Simulation summary

## amorphous SiO2 surface with an OH density of 4.1 nm⁻², RuO4 adsorbed on a full inhibitor layer of 2,2,6,6-tetramethyl-3,5-heptanedione (enol) (bound by Hthd + OH* → C11H19O2* + H2O; 1.4 per nm²), lateral cell area 1.45 nm², under 10 Pa of gas
transition-state theory on HSE06-D3(BJ)//r2SCAN+rVV10 results
remark: not checked against measurements; one patch of a glass that a learned potential made; the reference layer relaxed to a lower form; the slab has a lower form; with estimated vibrations
log10(θ) at adsorption-desorption equilibrium for the intact molecule, 250 °C, reactions ignored: -7.6